Simulation summary

Formula & Space group & System & Method & Result & lab value \\
\hline
WTe₂ (tungsten telluride) & - & free-standing 2D crystal & PBEsol & ionization potential 4.75 eV & - \\
Au₅CuNi₆ & Pmm2 & - & PBEsol & density of states within about 0.4 eV of the Fermi level 1.030 states/eV per atom; largest spin moment on one atom 0.326 μB & - \\
NaZnSb (sodium zinc antimonide) & P4/nmm & (1 0 0) surface, slab thickness = 8.8 Å & r2SCAN & surface energy 0.41 J/m² & - \\
ZnSnSb₂ (zinc tin antimonide) & I4̄2d & (1 1 0) surface, slab thickness = 4.5 Å & PBE & surface energy 0.37 J/m² & - \\
Na2TaNbO6 & R3 & - & SevenNet-0 (machine-learned potential) & bulk modulus 111 GPa & - \\
RhWO2S2 & Cmmm & (010) surface, 16.0 Å film & PBE & work function 5.55 eV & - \\
stishovite (SiO2) & P42/mnm & (110) surface, 8.8 Å film & SevenNet-0+D3(BJ) (machine-learned potential) & surface energy 1.74 J/m² & SiO2 (phase not stated): mean surface energy = 0.307 J/m² (silica) \\
AlGaIn₂S₆ & R3 & V_In× (site 2 of 2), vs. pure elements, 30 atoms/cell & PBEsol & defect formation energy 4.89 eV & - \\